1. orthorhombic magnesium palladium oxide (MgPd$_3$O$_6$) (space group Cmmm, no. 65), 600 K: r²SCAN frequency below which phonons contribute 50% of κ$_L$ 80 cm-1, frequency below which phonons contribute 90% of κ$_L$ 286 cm-1
2. Ca4SnTe5 (space group I4/mmm), at 300 K: r2SCAN+rVV10 frequency below which phonons contribute 50% of κ$_L$ 56 cm-1, frequency below which phonons contribute 90% of κ$_L$ 95 cm-1
3. YSF (space group Pnma), at 300 K: r²SCAN frequency below which phonons contribute 50% of κ$_L$ 59 cm-1, frequency below which phonons contribute 90% of κ$_L$ 192 cm-1
4. trigonal manganese palladium oxide (MnPd$_2$O$_6$) (space group P$\bar{3}$1m, no. 162), 300 K: r2SCAN+rVV10 frequency below which phonons contribute 50% of κ$_L$ 111 cm-1, frequency below which phonons contribute 90% of κ$_L$ 221 cm-1